Calculated properties

Bi2SO6 (Ccce) by PBEsol → average high-frequency dielectric constant 5.260, zero-frequency electronic refractive index (directional average) 2.293
4H-SiC (P63mc), started as P63mc by PBEsol → incompressibility 222 GPa [experiment: bulk modulus 220 GPa (4H, 300 K, adiabatic, from measured elastic constants)]
ordered Sr0.5Ca0.5BiO3 (R3), -2.25% (10-10) biaxial strain, out-of-plane dimension fixed by r2SCAN → lowest zone-center optical phonon frequency (negative if imaginary) 94.17 cm⁻¹, average high-frequency dielectric constant 4.603, zero-frequency electronic refractive index (directional average) 2.146
YNbN2 (P63/mmc), +4.5% equibiaxial strain in (0001) by PBEsol → energy relative to the unstrained structure 73.24 meV atom⁻¹, mean biaxial stress (tension positive) 20.59 GPa
AlScZr2 (P4mm) by AM05 → density of states N(E) averaged over approximately EF ± 0.2 eV 0.956 states/eV per atom, Fermi-surface average of vF 2.825 10⁵ m/s
ZrRuFeSn (F-43m), +0.8% strain applied along the [110] axis by r²SCAN+rVV10 → V/N 15.8 Å3/atom
ScGaAl (P4/nmm) by MACE-MPA-0 (machine-learned potential) → C44 37.22 GPa, Poisson's ratio from the Hill-averaged bulk and shear moduli 0.256, polycrystalline longitudinal sound velocity 5.642 km/s, vt (polycrystal) 3.231 km/s, Debye temperature from elastic constants 406.9 K
Lu3AlC2F4 (Cm) by optB88-vdW → electron effective mass 0.69 m_e
Sr2CuO4 (I4/mmm), at p = 16 GPa by HSE06 → calculated energy band gap 0.00 eV
BaCaTiSnO6 (F-43m) by MACE-MPA-0 (machine-learned potential) (remark: doubtful: the cell and its end members may not have kept one structure) → energy relative to the composition-weighted average of Ba2TiSnO6 and Ca2TiSnO6 in their Fm-3m forms 11.01 meV atom⁻¹
Ti2SiC (P63/mmc) by r2SCAN → intrinsic resistivity at 300 K 17.6 μΩ·cm
TaW2Mo (Immm), at p = 4 GPa by HSE06 → density of states N(E) averaged over approximately EF ± 0.2 eV 0.313 states/eV per atom, Fermi-surface average of vF 8.695 10⁵ m/s